Simulation summary

tetragonal LaCo2Ge2 (I4/mmm) by DFT-r2SCAN → volumetric mass density 7.69 g cm⁻³, decomposition energy (negative if stable) -13 meV per atom, cohesive energy per atom 4.75 eV atom⁻¹, electronic DOS g(E_F) 0.64 per eV per atom
YTi7Nb8C16 (P-1) by DFT-r2SCAN → bulk modulus B 272 GPa
rhombohedral magnesium metastannate (R32) by DFT-r2SCAN → bulk modulus B 167 GPa
tetragonal Pa2Mo (I4/mmm) by DFT-r2SCAN → E_form 0.00 eV atom⁻¹
triclinic ordered Sb2Se0.75S2.25 (P-1), C interstitial by r2SCAN+rVV10, against HSE06's band edges → donor level below the CBM 0.74 eV, trap depth of the deepest defect level, relative to the nearest band edge 0.76 eV
monoclinic gallium(III) telluride (Cc) by DD-r2SCANH with spin-orbit coupling → offset of the lowest direct gap above the band gap computed with DD-r²SCANH 0.17 eV
BaSr4O5 (R-3m) by r2SCAN+U → E_form -2.99 eV atom⁻¹
rock-salt magnesium oxide by r2SCAN+rVV10 → calculated minimum vertical gap between the valence and conduction bands 5.70 eV [measured: band gap 7.8 eV (direct)]
InGa3As4 (P-43m) by DFT-r2SCAN → bulk modulus B 68 GPa
Lu3Co2Al3 (Cmcm) by DFT-r2SCAN → magnetic moment per atom 0.00 Bohr magnetons per atom
monoclinic barium orthotitanate (P2_1/c) by DFT-HSE06 → calculated VBM–CBM gap 5.78 eV
tetragonal Nb5In (P4/mmm) by DFT-r2SCAN → volumetric mass density 8.63 g cm⁻³, decomposition energy (negative if stable) 15 meV per atom, cohesive energy per atom 5.80 eV atom⁻¹, electronic DOS g(E_F) 0.74 per eV per atom